| Formula | Symmetry | Case | Method | Remark | Result |
|---|---|---|---|---|---|
| monoclinic HfO<sub>2</sub> | - | complex formed by an interstitial hydrogen atom and lanthanum at the hafnium position, ground-state structure at each charge state q | r2SCAN meta-GGA | one charge would lose its carrier to a band; not checked against measurements | ε(+1/0) − E<sub>v</sub> -0.06 eV; pressure coefficient of ε(+1/0) − E<sub>V</sub> 4 meV/GPa; rate of change with pressure of E<sub>C</sub> − E<sub>T</sub> for the (+1/0) level 2 meV/GPa |
| ordered In<sub>0.125</sub>Al<sub>0.875</sub>N | Cm | scandium at the indium position, ordered alloy | r2SCAN with HSE06 band edges + a polaron self-interaction correction | less sure for a partly filled d or f shell; a charge may not be stable; the host's gap may be too narrow | ε(+1/0) − E<sub>v</sub> 0.09 eV; donor ionization energy (+1/0) 4.44 eV |
| rutile GeO2 | P42/mnm | K on Ge's site | DD-RSH-CAM | a charge may not be stable; the host's gap may be too wide | ε(-1/-2) − E<sub>v</sub> 2.73 eV; E<sub>c</sub> − ε(-1/-2) 2.46 eV; ε(-2/-3) − E<sub>v</sub> 2.85 eV; E<sub>c</sub> − ε(-2/-3) 2.34 eV |
| adatom of Al on free-standing puckered monolayer GeS | - | - | rev-vdW-DF2 | the same atoms are lower as another defect; its spin or shape changed in this method; such values missed their lab check | acceptor ionization energy (0/-1) 1.43 eV; E<sub>c</sub> − ε(0/-1) 0.22 eV; vacuum-referenced (0/-1) charge transition level -3.72 eV |